DFT results

A thin film exposing the (111) face of magnesium germanide Mg2Ge (thickness ≈ 11 Å) was studied in PBE0@PBE, where its conduction band minimum below the vacuum level equals 2.35 eV.
The (010) surface of InGa3As3Sb (space group Cm) (6.2 Å film) was studied in DFT-PBEsol, where its conduction band minimum below the vacuum level equals 4.76 eV.